## rhombohedral Sr4N2FCl (R-3m, no. 166)
AM05 results
remark: doubtful: it includes the strain energy of another functional's geometry
formation energy: -1.92 eV per atom

## cubic LaCu3O4 (Pm-3n, no. 223)
HSE12s results
calculated band gap: 0.00 eV

## tetragonal LiSr2AuO4 (P4/mmm, no. 123), biaxial ε∥ = -1%, (001) plane
SevenNet-0 (machine-learned potential) results
energy relative to the unstrained cell: 2.332 meV/atom
mean in-plane stress, positive in tension: -2.625 GPa

## tetragonal Nb7Sn (I4/mmm, no. 139), biaxial ε∥ = -1.2%, (110) plane
GFN1-xTB (tight binding) results
volume: 18.3 Å³ per atom

## orthorhombic RuPd4PtSi3 (Amm2, no. 38)
N12 results
formation energy: -0.73 eV per atom

## orthorhombic CaRhInSn (Cmc21, no. 36), at a pressure of 2 GPa
r²SCAN results
elastic Debye temperature: 273.4 K

## monoclinic Ca2Bi2O7 (C2/m, no. 12)
vdW-DF-cx results
remark: doubtful
hole mass (harmonic mean over directions): 2.932 m_e

## hexagonal LiBa2CuSb2 (P-6m2, no. 187)
r²SCAN results
hole mass (harmonic mean over directions): 0.151 m_e

## monoclinic Ag8Al (C2/m, no. 12)
LDA results
remark: doubtful: it includes the strain energy of another functional's geometry
formation energy: -0.04 eV per atom

## BaScAuTe3 (Cmcm)
PBEsol results
volume: 29.1 Å³ per atom

## rhombohedral ordered CaNiSi0.75Ge0.25 (R3, no. 146), biaxial ε∥ = +3%, (0001) plane
PBEsol results
density of states within about 0.4 eV of the Fermi level: 0.404 states/eV per atom
energy relative to the unstrained cell: 13.37 meV/atom
mean in-plane stress, positive in tension: 3.541 GPa

## rhombohedral CrBiTe2 (R-3m, no. 166)
SevenNet-l3i5 (machine-learned potential) results
elastic constant C44: 1.02 GPa
highest zone-centre vibration of the computed cell: 224.0 cm⁻¹
Poisson's ratio (Hill average): 0.433

## orthorhombic Ta2S5 (Cmmm, no. 65)
SevenNet-l3i5 (machine-learned potential) results
formation energy: -0.68 eV per atom

## ScRhCoSi2 (C2)
r²SCAN results
shortest distance from Si to its first shell of neighbours: 2.220 Å
longest distance from Si to its first shell of neighbours: 2.375 Å

## Mo2FeTe4 (P-1)
r²SCAN results
volume: 25.0 Å³ per atom

## C4Br2F6Te (C2/c), at 4.5 GPa
r²SCAN+rVV10 results
hole mass (harmonic mean over directions): 1.505 m_e

## orthorhombic Ti3Pt2NiSi3 (Imm2, no. 44)
r²SCAN results
formation energy: -0.96 eV per atom

## tetragonal Cs2ScI5 (P4/mmm, no. 123), uniaxial [001] strain of -0.75%
HSE06 results
calculated smallest direct gap: 3.147 eV
energy relative to the unstrained cell: 0.270 meV/atom
uniaxial stress, positive in tension: -0.220 GPa

## monoclinic Hf3V4N7 (C2/m, no. 12)
HSE06 results
density of states within about 0.4 eV of the Fermi level: 0.146 states/eV per atom

## BaSb (C2/m)
r²SCAN results
density: 5.334 g/cm³
mean distance to the nearest neighbour: 3.196 Å
lattice constant a: 12.63 Å
lattice constant b: 4.878 Å
lattice constant c: 5.323 Å
β of the conventional cell: 100.3 °

## trigonal Ta6C (P-31m, no. 162)
LDA results
density of states within about 0.2 eV of the Fermi level: 0.810 states/eV per atom

## monoclinic In2WO6 (C2/m, no. 12)
r²SCAN results
hole mass (harmonic mean over directions): 1.534 m_e

## monoclinic Ba2Bi2O5 (P21/c, no. 14), uniaxial [010] strain of +1.5%
LDA results
calculated band gap: 1.81 eV

## Ti3S4Te2 (C2/m), on the lattice of Hf3S4Te2
rVV10 results
remark: doubtful: the average over energy may be far from the value at the Fermi level itself, and can even change the other way
density of states within about 0.2 eV of the Fermi level: 0.505 states/eV per atom